First-principles data

CuCNTe (R3m, rhombohedral) by HSE06 hybrid DFT -> volume per atom 24 A^3/atom
Ca₂Hf₃O₈ (C2/m, monoclinic), (311̄) slab by r2SCAN meta-GGA -> surface energy 1.0 J/m^2
B2 ruthenium monosilicide, (100) slab by r2SCAN meta-GGA -> surface energy 1.9 J/m^2
Bi₅Cu₄S₁₀ (C2/m, monoclinic) by DFT (PBEsol) -> shear modulus G 22 GPa, E-modulus 59 GPa
4H-SiC (P63mc), gap: own, wavelength: 248, period: 100, width: 30, height: 150 by Meep, on r2SCAN with the gap of ABINIT's r2SCAN -> WGP extinction ratio at 248 nm 7.2 dB, WGP transmission T (λ = 248 nm) 61 %
Mg4ZnS5 (R3m) by r2SCAN meta-GGA -> ΔEf -1.5 eV/atom
Ba₂CaIrO₆ (Fm3̄m, cubic) by r2SCAN meta-GGA -> B0 122 GPa
Y2Ge3 (Immm), (121) surface by r2SCAN meta-GGA -> E_vac − EF 3.6 eV